formula & symmetry & system & functional & remark & result \\
\hline
cesium bismuth oxide CsBiO & P-3m1 & - & optB86b-vdW & - & theoretical density 6.02 g/cm3; decomposition energy ΔE$_{d}$ (compound minus competing phases) 189 meV/atom; DOS(E$_{F}$) 0.04 per eV per atom \\
orthorhombic palladium monogermanide & - & - & r²SCAN & - & net magnetic moment μ 0.00 Bohr magnetons per atom \\
chalcopyrite cadmium silicon arsenide & - & - & HSE & - & net magnetic moment μ 0.00 Bohr magnetons per atom \\
intermetallic Ti$_{2}$Mn$_{2}$FeAl & Cmcm & double counting: fixed, bands: pbesol, kelvin: 600 & PBEsol+DMFT at 600 K with a fixed double counting & - & smaller of the magnetic-ion shares of the valence and conduction band edge states in DMFT, taken as 0 when no gap exists or a wide band sets it 0.00 % \\
MgGa$_{2}$SiAs$_{4}$ & P-42m & - & r2SCAN+rVV10 & - & elastic shear modulus 37 GPa; Young's modulus (Y) 95 GPa \\
CuInSiSe4 & I-4 & - & r²SCAN & - & elastic shear modulus 21 GPa; Young's modulus (Y) 53 GPa \\
lithium ruthenium tungsten oxide Li$_{2}$RuWO$_{6}$ & R3 & - & r2SCAN+U & - & net magnetic moment μ 0.20 Bohr magnetons per atom \\
iron copper carbide FeCuC & P2$_{1}$/m & - & r²SCAN & - & heat of formation 0.05 eV/atom \\
Ca$_{5}$MgMn$_{2}$As$_{2}$F$_{10}$ & R-3m & - & r2SCAN+U & - & theoretical density 3.60 g/cm3; decomposition energy ΔE$_{d}$ (compound minus competing phases) 80 meV/atom \\
niobium nickel carbide NbNiC & Pmma & - & r²SCAN & the magnetic order is undecided & highest magnetic moment on any atom 0.83 μ_B; μ_0M_s 0.16 T; absolute spin polarisation at the Fermi level 37 %; E(lowest non-FM order) − E(FM) 1 meV per magnetic atom \\
Nb3Pd4C3 & P4/nmm & - & r²SCAN & - & net magnetic moment μ 0.00 Bohr magnetons per atom \\
Pd$_{2}$SeS & I4/mmm & - & r2SCAN+rVV10 & - & heat of formation -0.29 eV/atom \\
PtGa & P63/mmc & - & r²SCAN & - & elastic shear modulus 11 GPa; Young's modulus (Y) 33 GPa \\
Co6B & P63/mmc & - & r²SCAN & - & V/N 9.9 Å³ per atom \\
actinium arsenide AcAs & P6$_{3}$/mmc & - & r2SCAN+rVV10 & - & theoretical density 7.45 g/cm3; decomposition energy ΔE$_{d}$ (compound minus competing phases) 200 meV/atom; E$_{coh}$ per atom 5.03 eV/atom \\
Al2 H12 K3 Na2 Rb1 & P4/nmm & - & r²SCAN & - & compression modulus 29 GPa \\